First-principles data

compound  space group  system  functional  remark  result
α-CaF2  -  Er_Ca, substitution level 1/8  GGA-PBEsol  -  net spin magnetic moment per cell 2.074 μ_B; maximum atom-resolved spin moment 2.114 μ_B
tetragonal InAl2NP2  #119  (100) surface, slab thickness = 7.5 Å  HSE  -  calculated E_g 1.35 eV
tetragonal TaNb2O6  #136  (001) surface, slab thickness = 4.4 Å  r²SCAN  -  workfunction 2.90 eV
hexagonal AlB2N3  #193  free-standing 2D crystal, 2-layer slab  DFT-LDA  -  electron affinity 2.25 eV
tetragonal TaTi2Mo5  #131  -  MACE-MPA-0 (machine-learned potential)  -  elastic modulus C44 38.94 GPa; highest Gamma-point phonon wavenumber of the calculated cell 251.5 cm⁻¹; Poisson's ratio ν_H in the Hill approximation 0.370; polycrystalline longitudinal elastic wave velocity v_l 5.494 km/s; polycrystalline transverse sound velocity 2.493 km/s; Debye temperature from elastic constants 331.2 K
tetragonal Ca3La4  #139  (101) surface, slab thickness = 3.7 Å  SOGGA  doubtful: the cells may differ in a second way, such as a distortion that only some of them made, so their differences needn't come from the stated change  workfunction 2.86 eV
Mg4GaPb  P4/mmm  -  r²SCAN  -  elastic modulus C33 78.15 GPa; elastic modulus C44 29.84 GPa; Poisson's ratio ν_H in the Hill approximation 0.240; polycrystalline longitudinal elastic wave velocity v_l 4.358 km/s; polycrystalline transverse sound velocity 2.550 km/s; Debye temperature from elastic constants 290.3 K
orthorhombic Na4TlI5  #71  (001) surface, slab thickness = 11.5 Å  HSE  -  surface formation energy 0.21 J/m2